Computed values

Si8C7Ge (space group Pmm2, No. 25), B-on-C substitution (site 2 of 5), 1 in 14; MACE-MPA-0 (machine-learned potential); ΔE_sub 0.90 eV
Pt2SnGeSe2 (space group P2_1, No. 4); DFT (LDA) (remark: doubtful: it includes the strain energy of another functional's geometry); enthalpy of formation -0.54 eV per atom
FeIr4 intermetallic (space group C2/m, No. 12); r²SCAN+rVV10; density of states N(E) averaged over approximately E_F ± 0.4 eV 0.772 states/eV per atom; maximum atom-resolved spin moment 3.204 Bohr magnetons
La2SbSe, (11-20) slab, about 9 Å thick ({110} on the underlying cubic axes); rMS-RPBEl; computed bandgap energy 0.00 eV
A15 Nb3Ir; DFT-r2SCAN; density of states N(E) averaged over approximately E_F ± 0.4 eV 0.692 states/eV per atom
Y8SbB18 (space group R3m), middle pair; DFT-HSE06 (remark: doubtful: it includes the strain energy of another functional's geometry); binding energy E_b of the defect pair (negative for attraction) 0.608 eV
Nb3Mo5CN7 (space group Pm, No. 6), neutral Nb on the Mo site (site 2 of 5), 32-atom cell; DFT-r2SCAN; density of states N(E) averaged over approximately E_F ± 0.4 eV 0.281 states/eV per atom
Al2BAs3 (space group Imm2); PET-OMat-S+D3(BJ) (machine-learned potential); enthalpy of formation -0.16 eV per atom
monoclinic ZnAs2, Au-on-Zn substitution (site 1 of 2), 1 in 16; DFT-HSE06; ΔE_sub 1.28 eV
Cu2Ti3O8 (space group C2/m), Nb substituting for Ti (site 1 of 2), 1 in 6; DFT-r2SCAN (remark: not the ground state); net μ_spin per cell 3 Bohr magnetons; maximum atom-resolved spin moment 0.582 Bohr magnetons
scandium telluride Sc3Te4 (space group C2/m, No. 12); DFT-PBEsol; wavenumber of the lowest-lying optical phonon at the Brillouin zone centre (negative if imaginary) 71.46 cm^-1
lanthanum ruthenium iron silicide LaRuFeSi2 (space group I-4m2, No. 119), Y-on-La substitution, 1 in 5; vdW-DF3-opt2; density of states N(E) averaged over approximately E_F ± 0.4 eV 0.688 states/eV per atom